Simulation summary

With r2SCAN meta-GGA, we obtain for O at the Σ5 symmetric tilt grain boundary on the (210) plane with [001] tilt axis in fcc Ag (one solute atom per 0.75 nm²) (remark: this method missed its lab check) a solute binding energy at the most stable site relative to an interstitial site in bulk Ag, negative if bound of -0.57 eV.